Calculated properties

ZnPdRhMg in F-43m, No. 216, (110) face, 8.6 Å film
functional: vdW-DF-C09
remark: doubtful: it includes the strain energy of another functional's geometry
surface energy σ: 1.94 J/m^2

SnCu3 in P63/mmc, No. 194, Ir at the Cu position, 1 in 18
functional: r²SCAN+SOC
density of electronic states g(E) within roughly 0.4 eV on either side of the Fermi level: 0.299 states/eV per atom

NaLiSn2Br6 in R3, Pb substituting for Sn (site 1 of 2), 1 in 6
functional: optPBE-vdW
calculated maximum gap around the Fermi energy: 2.709 eV
calculated energy separation between the highest filled and lowest empty states: 2.709 eV

AlAg in Pmmn, No. 59
functional: WC
density of electronic states g(E) within roughly 0.4 eV on either side of the Fermi level: 0.251 states/eV per atom